First-principles data

[PBEsol on HSE06 geometries] 3C-silicon carbide, Ni(Si), 3C polytype, charge -1, spin 3/2, about Td symmetry, nucleus: Ni with 4 C at 1.98 Å, part of the defect and with the most spin (remark: transition-metal guests' couplings missed their lab check; much of the isotropic part may be the PAW potential's error; the orbital term is left out, and may be large): A_iso(⁶¹Ni) = 18.8 MHz
[DD-PBE0 on HSE06 geometries] zinc-blende SiGe, Ni(Si), an ordered alloy, charge +1, spin 1/2, about C3v symmetry, nucleus: Ni with 4 Ge at 2.31 to 2.35 Å, part of the defect and with the most spin (remark: transition-metal guests' couplings missed their lab check; sensitive to the k-mesh; much of the isotropic part may be the PAW potential's error; rough, as it's sensitive to the k-mesh; the orbital term is left out, and may be large): A_iso(⁶¹Ni) = 13.7 MHz
[r2SCAN on HSE06 geometries] rock-salt magnesia, Ni(Mg), charge 0, spin 1, about Oh symmetry, nucleus: Ni with 6 O at 2.11 Å, part of the defect and with the most spin (remark: transition-metal guests' couplings missed their lab check; much of the isotropic part may be the PAW potential's error; the orbital term is left out, and may be large): A_iso(⁶¹Ni) = 65.1 MHz